Task: estimate the r2SCAN result for Ta₂PtAl₃ (No. 166).
Answer: K0 194 GPa

Q: What does r2SCAN+rVV10 give for RbAs₄O₆At (No. 191)?
A: The energy above hull (E_hull) is 0.0 meV per atom, the mass per unit volume is 5.07 g/cm3 and the formation energy per atom including spin-orbit coupling is -1.370 eV/atom.

Q: What does r2SCAN give for LaScPt (No. 129)?
A: The La 5d electron count per atom (filled states) is 2.4, the EF-referenced center of mass of the occupied La 5d partial DOS is -1.55 eV, the La 4f electron count per atom (filled states) is 0.1, the EF-referenced center of mass of the occupied La 4f partial DOS is -2.06 eV, the Sc 3d electron count per atom (filled states) is 1.8 and the EF-referenced center of mass of the occupied Sc 3d partial DOS is -2.02 eV.

Q: What does r2SCAN give for LaAu₅Al₂ (No. 71)?
A: The bare Drude plasma energy is 4.88 eV, the minimum unscreened plasma energy over polarizations is 4.47 eV, the lowest plasmon energy is 10.58 eV, the −ε′/ε″ (633 nm) is 0.93, the total solar absorptance of an opaque surface is 32 % and the daylight transmission at 10 nm thickness is 31 %.

Task: estimate the r2SCAN with spin–orbit coupling result for CsInP2Se7 (C2).
Answer: valence-band spin splitting 25 meV, linear spin-splitting coefficient for holes 0.14 eV Å and spin-splitting energy ΔE (CB) 29 meV

Q: What does r2SCAN give for Cs₂RbOsO₄ (No. 5)?
A: The magnetic polarization J is 0.065 T.

Task: estimate the r2SCAN result for Y₂PtGa₂ (No. 12).
Answer: worst-axis resistivity scaling figure of merit ρ0 × λ 55.3 ×10⁻¹⁶ Ω m²

Q: What does r2SCAN give for Ba₆Sc₂W₃O₁₈ (No. 166)?
A: The O 2p electron count per atom (filled states) is 5.1 and the occupied O 2p band center relative to the valence band maximum is -2.00 eV.

Q: What does r2SCAN+rVV10 shifted to the HSE06 gap give for Sr2ZnP2 (Cmc21)?
A: The calculated optical absorption onset relative to Eg is 0.28 eV, the direct absorption onset at α = 10 μm⁻¹ is 2.61 eV, the direct optical absorption coefficient α at λ = 589 nm is 4.1 per μm and the ideal PCE at 0.5 μm absorber thickness (direct transitions only) is 22.3 %.

Q: What does r2SCAN+U give for FePtO₄ (No. 65)?
A: The second-order elastic constant C44 is 92.5 GPa, the second-order elastic constant C55 is 93.4 GPa and the second-order elastic constant C66 is 23.0 GPa.

Q: What does r2SCAN give for Mg₂Ag₅In₅ (No. 47)?
A: The imaginary part of the dielectric constant due to interband transitions at 0.5 eV is 111, the imaginary part of the dielectric constant due to interband transitions at 0.75 eV is 68, the imaginary part of the dielectric constant due to interband transitions at 1 eV is 36, the imaginary part of the dielectric constant due to interband transitions at 1.25 eV is 30, the imaginary part of the dielectric constant due to interband transitions at 1.5 eV is 26 and the imaginary part of the dielectric constant due to interband transitions at 2 eV is 19.

Q: What does r2SCAN with spin–orbit coupling give for KAg₃Cd(CN)₆ (No. 149)?
A: The valence-band spin splitting is 0.00 meV and the spin-splitting energy ΔE (CB) is 0.00 meV.